Computed values

a-InGaZnO4 at a low density of 5.24 g/cm³, O atom (bonded to 1 Ga and 2 Zn; 3.02 Å from the defect) at an O vacancy holding two H (charge 0; as two H on metals; the missing O was bonded to 2 Ga and 1 Zn; nearest metals Ga at 1.7 Å, Ga at 1.9 Å, Zn at 3.4 Å, In at 3.9 Å and Ga at 4.1 Å) by DFT-r2SCAN (remark: such values missed their lab check; a learned potential made the glass) → ¹⁷O quadrupolar coupling constant C_Q 4.72 MHz, electric field gradient asymmetry parameter 0.48